Simulation summary

VASP (RPBE) run on −1.5% strained Rh/Ru/Ir(111) at 50 °C finished: d-band center = -1.94 eV, minimum exchange energy with the second layer = 0.40 eV, adsorption energy (ΔE_ads) for CO = -1.37 eV, adsorbate–substrate stretch frequency of on-top CO = 458 1/cm
Our DFT code (PBE) run on Pd overlayer on Pt(111) at a temperature of 150 °C finished: d-band center = -1.88 eV, minimum exchange energy with the second layer = -0.05 eV, adsorbate–substrate stretch frequency of on-top CO = 464 1/cm, C–O stretching frequency of atop CO = 2059 1/cm
RPBE run on Pd(111) at −2% strain, 60 °C finished: d-band center = -1.80 eV, minimum exchange energy with the second layer = 0.00 eV, adsorption energy (ΔE_ads) for CO = -1.58 eV
Our DFT code (PBE) run on Pt3Ag/Ir(111) (ε = +2%, T = 180 °C) finished: d-band center = -2.49 eV, minimum exchange energy with the second layer = 0.89 eV, C–O stretching frequency of atop CO = 2055 1/cm, θ(CO) = 0.47 ML
VASP (RPBE) run on Pt/Rh(111) surface strained by +1.5% at 170 °C finished: d-band center = -2.29 eV, minimum exchange energy with the second layer = 0.29 eV, adsorption energy (ΔE_ads) for CO = -1.09 eV, adsorbate–substrate stretch frequency of on-top CO = 471 1/cm, C–O stretching frequency of atop CO = 2079 1/cm
Our DFT code (PBE) run on Rh/Cu/Ru(0001) surface finished: d-band center = -1.53 eV, minimum exchange energy with the second layer = -0.61 eV, ORR overpotential = 1.26 V, HER overpotential = 0.54 V, dissolution potential U_diss = 0.667 V
RPBE run on rhodium (111) facet subjected to a strain of +2% finished: d-band center = -1.69 eV, minimum exchange energy with the second layer = 0.00 eV, dissolution potential U_diss = 0.75 V
RPBE run on Pd/Pt(111) with an interlayer of Rh and +2% strain on the slab finished: d-band center = -1.91 eV, minimum exchange energy with the second layer = 0.51 eV, offset of OH above the linear scaling relation = 0.02 eV